DFT results

monoclinic Ba4InNbO8 (barium indium niobium oxide) [C2/m], at 12 GPa | r²SCAN (remark: doubtful) | reciprocal of the direction-averaged inverse hole effective mass: 1.484 m₀
monoclinic YGaAl4N6 (yttrium gallium aluminum nitride) [Cm], +3% biaxial strain in the (100) plane | GLLB-SC | reciprocal of the direction-averaged inverse hole effective mass: 1.470 m₀
tetragonal PbZrO2Se [P4/mmm], at 20 GPa | r²SCAN (remark: doubtful: the cells may differ in a second way, such as a distortion that only some of them made, so their differences needn't come from the stated change) | reciprocal of the direction-averaged inverse hole effective mass: 0.130 m₀
monoclinic SnGe2O6 [C2], -2% biaxial strain in the (010) plane | PBE (remark: doubtful) | reciprocal of the direction-averaged inverse hole effective mass: 4.400 m₀
PbGePAs [R3m] | GLLB-SC (remark: doubtful) | reciprocal of the direction-averaged inverse hole effective mass: 0.423 m₀
orthorhombic BaSrHf2O6 (barium strontium hafnium oxide) [Amm2] | PBE | reciprocal of the direction-averaged inverse hole effective mass: 0.899 m₀
rhombohedral In2GaAlO6 (indium gallium aluminum oxide) [R3] | PBEsol (remark: doubtful) | reciprocal of the direction-averaged inverse hole effective mass: 1.862 m₀
BiCuSO [P4/nmm] | optB88-vdW | reciprocal of the direction-averaged inverse hole effective mass: 0.788 m₀